Calculations on p-type conduction in SnF4 (stannic fluoride) (No. 139) with r2SCAN + spin-orbit coupling yield a Seebeck coefficient at 600 K (doping 1e+18 per cm³) of 880 μV/K, a Seebeck coefficient at 600 K (doping 1e+19 per cm³) of 682 μV/K, a Seebeck coefficient at 600 K (doping 1e+20 per cm³) of 484 μV/K and a Seebeck coefficient at 600 K (doping 1e+21 per cm³) of 290 μV/K.

With r2SCAN+rVV10 and r2SCAN, we obtain for TiS2 (P63mc) a mean electronic permittivity of 15.37. As measured, TiS2 (P-3m1) has an electronic permittivity of 13.7 (in the basal plane, infrared reflectivity).

Calculations on MoFeGe (No. 216) with r²SCAN yield a mean on site force constant (Mo) of 264 N/m, a mean on site force constant (Fe) of 272 N/m and a mean on site force constant (Ge) of 199 N/m.

With r²SCAN, we obtain for SrAsO3 (No. 1) (remark: signs depend on the cell's orientation) a piezoelectric stress coefficient (e21) of -0.05 C/m², a piezoelectric stress coefficient (e22) of 0.41 C/m², a piezoelectric stress coefficient (e23) of -0.23 C/m², a piezoelectric stress coefficient (e24) of -0.06 C/m², a piezoelectric stress coefficient (e25) of 0.05 C/m² and a piezoelectric stress coefficient (e26) of 0.03 C/m².

Calculations on Mg2ZnTe3 (No. 9) with r2SCAN+rVV10 and r2SCAN yield a largest longitudinal e of 0.11 C/m², a largest longitudinal d of 2.4 pC/N, a largest shear d of 4.3 pC/N, a size of hydrostatic d of 0.1 pC/N, a largest longitudinal g of 32.8 mV m/N and a largest thickness coupling k2 of 0.2 %.

With r²SCAN, we obtain for Cu3AsS4 (P-43m) an electron phonon coupling lambda of 0.25, a three lowest branches share of lambda of 12 %, a superconducting temperature of 0.00 K, a superconducting temperature anisotropic of 0.00 K, a Sommerfeld coefficient with phonon enhancement of 5.7 mJ/(K² mol of formula units) and a states of both spins at Fermi level of 0.24 per eV per atom.

With r2SCAN+U, we obtain for BaNiCr2O8 (No. 148) (remark: without LO-TO splitting) a highest zone-center phonon of 951 cm-1.

Calculations on ε-Fe2N-type tungsten hemicarbide with PBEsol + spin-orbit coupling yield a highest phonon energy of 94 meV.